First-principles data

According to PBE, from the optical spectrum, Cu₂Li₅Ge₂ (space group No. 164) (wavelength: 633, thickness: 10) has a free-carrier plasma energy of 4.49 eV.

According to r2SCAN+rVV10, Zn₂PCl (space group No. 156) has a theoretical Eg of 0.00 eV.

According to Boltzmann equation in r2SCAN, Ir₂S₃ (space group No. 167) (temperature: 300) has a κl,avg at T = 300 K (r²SCAN) of 32.0 W/(m·K).

According to DFT (r2SCAN), TaNS (space group No. 59) (remark: without LO-TO splitting) has a highest phonon wavenumber at q = 0 (without LO–TO splitting) of 727 cm^-1.